Task: estimate the RPBE ΔSCF on r2SCAN+rVV10 geometries result for an N atom (in H4NSi3; bonded to 3 Si, and to 2 Ru of the surface) of reacted trisilylamine (split into H4NSi3 (on O and Ru) and 5 × H (on Ru)) on Ru(0001), with a quarter layer of O in hcp hollows (2×2) (coverage 0.99 per nm²) (remark: its lab check passed, but had no case like this; other products may be lower).
Answer: core-level N 1s binding energy (from the Fermi level, calibrated to one measured line) 397.37 eV

Task: estimate the HSE06 on r2SCAN+rVV10 geometries result for polar o-HfO$_{2}$ with 6.25% of the cations replaced by Sm and 1.56% of the O sites left vacant as compensation (stress-free cell, one SQS of composition Hf$_{30}$Sm$_{2}$O$_{63}$, uniform +P to -P reversal, polar ↔ spacer layers) (remark: not checked against measurements; may be too low, as this method's own top may lie elsewhere; another path to the same state is lower).
Answer: switching barrier 50.1 meV per formula unit

Task: estimate the r2SCAN result for a Ga atom (bonded to 5 O; 3.89 Å from the defect) at an O vacancy holding one H (charge +1; as H on metal; the missing O was bonded to 2 In and 1 Zn; nearest metals In at 2.1 Å, In at 2.1 Å, Zn at 2.3 Å, Ga at 2.9 Å and Zn at 3.1 Å) in amorphous InGaZnO$_{4}$ (remark: such values missed their lab check; a learned potential made the glass; the structure isn't a minimum in HSE06).
Answer: quadrupole coupling C_Q of ⁷¹Ga 14.1 MHz and field-gradient asymmetry η 0.32

Task: estimate the harmonic transition-state theory on RPBE//rev-vdW-DF2 result for the reaction SiH2Cl2* → SiHCl2* + H* on Ir(111) (remark: it probably has a faster way to split; no saddle, as the path falls straight to the products; a reactant or product has no intact minimum).
Answer: log10 of the backward rate constant in s⁻¹ (300 °C, per site at unit coverages) 3.2

Q: What does PBEsol ΔSCF on r2SCAN geometries give for an O atom (bonded to 3 Al at 1.76 to 1.84 Å; 5.3 Å into the amorphous Al2O3 from the electrode's outer plane) in a stack of amorphous Al2O3 between W(110) electrodes with 6.2 more O per nm² (remark: atoms' shifts narrowly missed their lab check; one small model of the interface; the stack has a lower, rebuilt form; the shift's zero is unsure by a few tenths of an eV)?
A: The core-level O 1s binding-energy shift (relative to the mean line 3 to 5.5 Å from the metal in the amorphous Al2O3) is 0.23 eV, the initial-state part of the O 1s shift (relative to the mean line 3 to 5.5 Å from the metal in the amorphous Al2O3) is -0.02 eV and the final-state (screening) part of the O 1s shift (relative to the mean line 3 to 5.5 Å from the metal in the amorphous Al2O3) is 0.25 eV.

Task: estimate the HSE06 on r2SCAN+rVV10 geometries result for Be-doped layered hexagonal ZnO (4.17% of cation sites, layers held flat) (stress-free, Zn$_{46}$Be$_{2}$O$_{48}$ SQS supercell, one configuration) (remark: not checked against measurements).
Answer: highest filled level relative to the wurtzite phase's (aligned at the anions) -0.14 eV and lowest empty level relative to the wurtzite phase's (aligned at the anions) 0.03 eV

Q: What does HSE06 on r2SCAN geometries give for an O atom (bonded to 2 In and 1 Ga; 3.23 Å from the defect) at an O vacancy (charge +2; the missing O was bonded to 2 In and 1 Ga; nearest metals In at 2.2 Å, In at 2.2 Å, Ga at 2.3 Å, Ga at 3.5 Å and Ga at 3.5 Å) in amorphous InGaO_x (In/Ga = 1/1) (remark: such values missed their lab check; a learned potential made the glass)?
A: The quadrupole coupling C_Q of ¹⁷O is 4.78 MHz.

Task: estimate the rev-vdW-DF2 result for the loss of one F atom from adsorbed AlF$_{3}$ to the Rh(111) surface, leaving AlF$_{2}$* and F*.
Answer: Al-F distance in the transition state (breaking bond) 2.74 Å, magnitude of the transition state's imaginary frequency (rigid slab) 98 cm-1, net Bader charge on the adsorbate in the transition state -0.02 e and zero-point correction to the forward barrier -0.04 eV